DFT results

1. N2YZr (#166), Hf_Zr defect, 1-in-7 replacement: PBEsol substitutional energy -0.02 eV
2. Ge3PdSr (#107), Au_Pd defect, 1-in-5 replacement: r²SCAN+SOC mean density of states in a window of roughly ±0.4 eV centred on E_F 0.307 states/eV per atom
3. MgSO4 (I41/amd), (110) surface, 7.0 Å film: HISS VBM depth below vacuum 9.98 eV
4. ditantalum silicide (Ta2Si) (#62), Co_Ta defect (10-fold site), 1-in-16 replacement: r²SCAN+rVV10 substitutional energy 1.10 eV
5. stannite Cu2SiTe4Zn, Ir_Zn defect, 1-in-4 replacement: HSE06 theoretical HOMO-LUMO energy gap ΔE_HL 0.000 eV
6. FeCo2AlC (P2/m), Mo substituting for Fe, 1 in 6: HSE06 mean density of states in a window of roughly ±0.4 eV centred on E_F 0.179 states/eV per atom, spin polarization ratio near the Fermi energy 8.20 %, total spin magnetic moment of the cell 28.1 Bohr magnetons, highest spin magnetic moment among all atomic sites 2.458 Bohr magnetons
7. O6TaTi2 (#136): r²SCAN+D3(BJ)-ATM mean density of states in a window of roughly ±0.4 eV centred on E_F 0.283 states/eV per atom, spin polarization ratio near the Fermi energy 72.41 %, highest spin magnetic moment among all atomic sites 0.371 Bohr magnetons
8. NiRhScY (#216), Nb_Sc defect, 1-in-8 replacement: HSE06 substitutional energy 1.68 eV
9. Au5Y3 (#189): PET-OMat-S (machine-learned potential) shear modulus (VRH average) 31.76 GPa, modulus of elasticity (Hill average) 85.10 GPa, second-order elastic constant C11 135.6 GPa, second-order elastic constant C12 70.82 GPa, second-order elastic constant C13 70.15 GPa, second-order elastic constant C33 107.9 GPa
10. Al2Au2Zn (#59): PET-MAD-S 1.6 (machine-learned potential) (remark: without LO-TO splitting) highest optical phonon frequency at Γ 291 cm-1
11. GdRhSi (#62): SevenNet-l3i5 (machine-learned potential) softest optical mode frequency at q = 0 (negative if unstable) 85.16 cm-1
12. Ag2CdSeSiTe3 (#8), (010) surface plane, slab thickness = 17.5 Å: PBEsol electron affinity χ 4.48 eV